First-principles data

Within r2SCAN meta-GGA, Sr2Lu4Si9CN16 (Cm) (no spin) is found to have a density of 5.74 g/cm³ and a cohesive energy of 6.03 eV/atom.